First-principles data

## MgZnO2 (Pmn21), +1.6% biaxial strain in the (001) plane
optPBE-vdW results
volume: 13.0 Å³/atom

## BiAlTe3 (P21/m, no. 11)
SOGGA results
energy of formation: -0.17 eV/atom

## GaAl2BN4 (I-42m), at 6 GPa
DFT-r2SCAN results
lowest optical phonon at the zone centre (negative if imaginary): 274.8 cm⁻¹
mean lattice thermal conductivity at 300 K: 91.14 W/(m K)
lattice thermal conductivity across the c axis at 300 K: 97.19 W/(m K)
lattice thermal conductivity along the c axis at 300 K: 79.05 W/(m K)
mean lattice thermal conductivity at 300 K with a single isotope of each element: 95.92 W/(m K)

## Sn2P2TeSe (Imm2, no. 44)
DFT-PBEsol results
lowest optical phonon at the zone centre (negative if imaginary): 20.88 cm⁻¹